Computed values

| formula | space group | system | theory | remark | result |
|---|---|---|---|---|---|
| bare GaN(101̄0) surface | - | C atom (bonded to H and 2 C; one of 5 alike) of intact adsorbed aniline, areal coverage of 1.01 per square nanometer | r2SCAN on r2SCAN+rVV10 geometries | - | atoms-in-molecules (AIM) charge on C in the ground state -0.07 e; Bader charge of C with the core hole (hole charge included) -1.24 e; ΔN_Bader of the adsorbate (core-hole state minus ground state, overestimates charge transfer) 0.20; initial-state ΔBE(C 1s) range across like atoms (max − min) 0.25 eV |
| dried amorphous SiO2, with strained, exposed Si and 1.4 free OH per nm² | - | C atom (bonded to 2 H and 2 C; C-C 1.51 to 1.53 Å) of intact adsorbed BuOH, coverage 0.69 per nm² | r2SCAN on r2SCAN+rVV10 geometries | one small patch, and a learned potential made the glass; the surface is metastable, as it has a lower form | atoms-in-molecules (AIM) charge on C in the ground state 0.01 e; Bader charge of C with the core hole (hole charge included) -1.06 e; ΔN_Bader of the adsorbate (core-hole state minus ground state, overestimates charge transfer) 0.08 |
| hydroxylated m-HfO₂(1̄11) with terminal and bridging OH coverages of 2.3 and 2.3 nm⁻² | - | C atom (bonded to 3 H and C; 1.9 Å above the adsorbate-free surface's top heavy atom) of intact adsorbed ZnEt2, areal coverage of 0.76 per square nanometer | r2SCAN on r2SCAN+rVV10 geometries | - | atoms-in-molecules (AIM) charge on C in the ground state 0.10 e; Bader charge of C with the core hole (hole charge included) -1.07 e; ΔN_Bader of the adsorbate (core-hole state minus ground state, overestimates charge transfer) 0.14 |
| Si(100)-(2×1):Cl with Cl–Si–Si–Cl dimers | - | C atom (in C2H4O; bonded to 3 H and C) of reacted MeCHO (inserted into a surface Si-Si bond), areal coverage of 0.85 per square nanometer | r2SCAN on r2SCAN+rVV10 geometries | other products may be lower | atoms-in-molecules (AIM) charge on C in the ground state 0.03 e; Bader charge of C with the core hole (hole charge included) -1.11 e; ΔN_Bader of the adsorbate (core-hole state minus ground state, overestimates charge transfer) 0.23 |
| uncovered (111) face of rhodium | - | C atom (in C8H10O2Ru; bonded to 2 H, C and Ru; one of 2 alike) of the adsorbed product of the step Ru(dmbd)(CO)3 → Ru(dmbd)(CO)2* + CO* (dmbd = 2,3-dimethylbutadiene), areal coverage of 1.01 per square nanometer | r2SCAN on r2SCAN+rVV10 geometries | the product may have lower forms | atoms-in-molecules (AIM) charge on C in the ground state -0.11 e; initial-state ΔBE(C 1s) range across like atoms (max − min) 0.08 eV |
| clean NiSi(010) slab (Miller indices referred to the Pnma cell with b shortest) | - | C atom (in C3NiO3; bonded to O and Ni; one of 2 alike) of reacted Ni(CO)4 (split into C3NiO3 (on Ni and Si) and CO (on Ni)), areal coverage of 0.89 per square nanometer | r2SCAN on r2SCAN+rVV10 geometries | the thin slab distorts; the surface is metastable, as it has a lower form; other products may be lower | atoms-in-molecules (AIM) charge on C in the ground state 0.99 e; Bader charge of C with the core hole (hole charge included) 0.32 e; ΔN_Bader of the adsorbate (core-hole state minus ground state, overestimates charge transfer) 0.98 |
| Mo(110)-(2×1) with 0.5 ML of O in threefold hollow sites | - | C atom (in C11H13Hf; bonded to 3 H and Hf) of reacted HfCp2Me2 (split into C11H13Hf (on O) and CH3 (on Mo)), areal coverage of 0.89 per square nanometer | r2SCAN on r2SCAN+rVV10 geometries | other products may be lower | atoms-in-molecules (AIM) charge on C in the ground state -0.38 e; Bader charge of C with the core hole (hole charge included) -1.22 e; ΔN_Bader of the adsorbate (core-hole state minus ground state, overestimates charge transfer) 0.41 |
| hydroxylated β-Ga₂O₃(010) surface with 5.8 terminal and 5.8 bridging OH groups per nm² | - | C atom (in C9H24HfN3; bonded to 3 H and C; one of 3 alike) of the adsorbed product of the step O-H* + Hf(NEtMe)4 → O-Hf(NEtMe)3* + HNEtMe, areal coverage of 0.73 per square nanometer | r2SCAN on r2SCAN+rVV10 geometries | the product may have lower forms | atoms-in-molecules (AIM) charge on C in the ground state 0.05 e; Bader charge of C with the core hole (hole charge included) -1.08 e; ΔN_Bader of the adsorbate (core-hole state minus ground state, overestimates charge transfer) 0.07; initial-state ΔBE(C 1s) range across like atoms (max − min) 0.29 eV |
| bare monoclinic ZrO2(-111) | - | C atom (in C4F4; bonded to F and C, and to O of the surface) of reacted hexafluorobutadiene (split into C4F4 (on O and Zr) and 2 × F (on Zr)), coverage 0.75 per nm² | r2SCAN on r2SCAN+rVV10 geometries | other products may be lower | atoms-in-molecules (AIM) charge on C in the ground state 1.60 e |
| Ru(0001) surface with a 1/4 ML p(2×2) oxygen adlayer in hcp hollow sites | - | C atom (bonded to H and 2 C, and to Ru of the surface; C-C 1.42 to 1.51 Å, C-surface Ru 2.17 Å) of intact adsorbed thiophene, areal coverage of 0.99 per square nanometer | r2SCAN on r2SCAN+rVV10 geometries | partly dissociated, with a bond stretched by over 18%; a bond of the surface opens | atoms-in-molecules (AIM) charge on C in the ground state -0.12 e; Bader charge of C with the core hole (hole charge included) -1.16 e; ΔN_Bader of the adsorbate (core-hole state minus ground state, overestimates charge transfer) 0.82 |
| hydroxylated α-Al2O3(0001), with 15.3 bridging OH per nm² | - | C atom (in C2F3O2; bonded to 2 O and C) of the adsorbed product of the step OH* + CF3COOH → O2CCF3* + H2O, coverage 0.73 per nm² | r2SCAN on r2SCAN+rVV10 geometries | the product may have lower forms; less sure, as electrons probably drifted into a level that the hole pulls down | Bader charge of C with the core hole (hole charge included) 0.59 e; ΔN_Bader of the adsorbate (core-hole state minus ground state, overestimates charge transfer) 0.26 |
| tungsten silicide | #139 | substitutional C on the Si site at a stacking fault on the (110) plane, fault vector 1/4[11̄1] | r2SCAN meta-GGA | - | QTAIM charge of C in the site adjacent to the fault plane -1.48 e; nearest-neighbour distance of C at the site closest to the fault plane 2.074 Å; Q_Bader(C), far from the fault -1.34 e; nearest-neighbor distance of C far from the fault 2.07 Å; relaxation volume far from the fault -3.5 Å^3 |
| O-covered Ir(111) (0.25 ML, fcc sites, 2×2) | - | C atom (bonded to 3 H and N; C-N 1.38 Å) of intact adsorbed SiMe3(NMe2), areal coverage of 0.98 per square nanometer | r2SCAN on r2SCAN+rVV10 geometries | at best metastable, as a reacted form is lower | atoms-in-molecules (AIM) charge on C in the ground state 0.50 e; Bader charge of C with the core hole (hole charge included) -0.69 e; ΔN_Bader of the adsorbate (core-hole state minus ground state, overestimates charge transfer) 0.62 |
| (111) surface of TiN with a full oxygen overlayer where the next nitrogen layer would lie and hydrogen on every third oxygen atom | - | C atom (in C3H9Si; bonded to 3 H and Si; one of 3 alike) of the adsorbed product of the step O-H* + SiMe3(NMe2) → O-SiMe3* + HNMe2, areal coverage of 1.08 per square nanometer | r2SCAN on r2SCAN+rVV10 geometries | an idealized termination; the product may have lower forms | atoms-in-molecules (AIM) charge on C in the ground state -0.75 e |
| diamond(111), with one H on each top C atom | - | surface C atom (bonded to H and 3 C; level with the surface's top heavy atom; one of 16 alike) | r2SCAN on r2SCAN+rVV10 geometries | - | atoms-in-molecules (AIM) charge on C in the ground state -0.01 e; Bader charge of C with the core hole (hole charge included) -1.06 e |
| adsorbate-free (111) surface of CoSi₂ with Si/Co/Si as its top three atomic layers | - | C atom (bonded to 3 H and C; one of 4 alike) of intact adsorbed Si(OEt)4, areal coverage of 0.91 per square nanometer | r2SCAN on r2SCAN+rVV10 geometries | the hole is probably overscreened in this small cell | Bader charge of C with the core hole (hole charge included) -1.11 e; ΔN_Bader of the adsorbate (core-hole state minus ground state, overestimates charge transfer) 0.40 |
| bare W(110) | - | C atom (in C2H5Al; bonded to 3 H and C) of reacted AlEt3 (split into C2H5Al (on W) and 2 × C2H5 (on W)), coverage 0.88 per nm² | r2SCAN on r2SCAN+rVV10 geometries | other products may be lower | atoms-in-molecules (AIM) charge on C in the ground state -0.01 e |
| hydroxylated anatase TiO2(001), with 4.7 terminal OH per nm² | - | C atom (in C9H21O6Ti; bonded to H, O and 2 C; one of 2 alike) of the adsorbed product of the step O-Ti(OiPr)3* + O3 → O-Ti(OiPr)2(OCMe2-OOOH)* (earlier: Ti(OiPr)4 binds at O-H and loses OiPr as iPrOH), coverage 0.78 per nm² | r2SCAN on r2SCAN+rVV10 geometries | the real surface's full reconstruction is left out; the product may have lower forms | atoms-in-molecules (AIM) charge on C in the ground state 0.55 e; Bader charge of C with the core hole (hole charge included) -0.52 e; ΔN_Bader of the adsorbate (core-hole state minus ground state, overestimates charge transfer) 0.14; initial-state ΔBE(C 1s) range across like atoms (max − min) 0.20 eV |
| bare Co(0001) | - | C atom (in CO; bonded to O, and to Co of the surface) of reacted W(CO)6 (split into C5O5W (on Co) and CO (on Co)), coverage 1.19 per nm² | r2SCAN on r2SCAN+rVV10 geometries | other products may be lower | atoms-in-molecules (AIM) charge on C in the ground state 0.88 e; Bader charge of C with the core hole (hole charge included) 0.21 e; local spin magnetic moment on C in the ground state -0.03 μB; local spin moment of C in the presence of the core hole -0.11 μB; ΔN_Bader of the adsorbate (core-hole state minus ground state, overestimates charge transfer) 1.11 |
| gaseous difluorocarbene (CF2) | - | C atom (bonded to 2 F), single molecule in vacuum | r2SCAN on r2SCAN+rVV10 geometries | - | atoms-in-molecules (AIM) charge on C in the ground state 1.35 e; Bader charge of C with the core hole (hole charge included) 1.17 e |
| hydroxylated wurtzite ZnO(0001) (5.6 bridging OH/nm²) | - | C atom (bonded to 3 H and C) of intact adsorbed acetic acid, areal coverage of 0.92 per square nanometer | r2SCAN on r2SCAN+rVV10 geometries | the slab has an unscreened polarization field; at best metastable, as a reacted form is lower; a bond of the surface opens | atoms-in-molecules (AIM) charge on C in the ground state -0.02 e; Bader charge of C with the core hole (hole charge included) -1.06 e; ΔN_Bader of the adsorbate (core-hole state minus ground state, overestimates charge transfer) 0.23 |
| bare (0001) β-Si₃N₄ | - | C atom (in C2H5O; bonded to 2 H, O and C) of reacted EtOH (split into C2H5O (on Si) and H (on N)), areal coverage of 0.67 per square nanometer | r2SCAN on r2SCAN+rVV10 geometries | the surface is metastable, as it has a lower form; other products may be lower | atoms-in-molecules (AIM) charge on C in the ground state 0.49 e; Bader charge of C with the core hole (hole charge included) -0.55 e; ΔN_Bader of the adsorbate (core-hole state minus ground state, overestimates charge transfer) 0.13 |
| Pt | Fm-3m | C trapped at a vacancy, C next to 5 Pt | r2SCAN meta-GGA | run without spin, though r2SCAN would give the crystal moments | Bader charge on C -0.28 e; Bader atomic volume of carbon 7.2 Å^3 |